Simulation summary

Formula  Space group  Case  Theory  Ionisation energy [eV]
Ge3MgO7  P-1, #2  (010) facet  r²SCAN  7.91